DFT results

1. bare β-Ga2O3(010), ordered monolayer of the phosphonic acid C10H6F17O3P (R-PO(OH)2 → RPO3H* + H*, R = 1H,1H,2H,2H-perfluorodecyl, H* on a surface anion), 1.46 molecules per nm², 1 per cell: rev-vdW-DF2 (remark: this kind of calculation missed its lab check; such changes were mostly too negative; protons moved, so the layer isn't quite the equation's product) surface-dipole contribution to the work function change on coating (vacuum-level step, no band bending) -0.33 eV
2. bare wurtzite ZnO(10-10), ordered monolayer of the carboxylic acid C13H23F3O2 (R-COOH → RCOO* + H*, R = 12,12,12-trifluorododecyl, H* on a surface anion), 2.39 molecules per nm², 2 per cell: BEEF-vdW on rev-vdW-DF2 geometries (remark: this kind of calculation missed its lab check; such changes were mostly too negative) surface-dipole contribution to the work function change on coating (vacuum-level step, no band bending) -0.60 eV
3. bare Ni(111), ordered monolayer of the thiol C12H26S (R-SH → RS* + ½ H2, R = dodecyl), 4.81 molecules per nm², 1 per cell: optB88-vdW on rev-vdW-DF2 geometries (remark: this kind of calculation missed its lab check; such changes were mostly too negative; noisy by about 0.05 eV) work function shift ΔΦ on coating -1.54 eV
4. clean Ir(111), ordered monolayer of the phosphonic acid C18H39O3P (R-PO(OH)2 → RPO3H* + ½ H2, R = octadecyl), packing density 3.93 molecules/nm², 1 per supercell: r²SCAN+rVV10 on rev-vdW-DF2 geometries (remark: this kind of calculation missed its lab check; such changes were mostly too negative) work function shift ΔΦ on coating -2.09 eV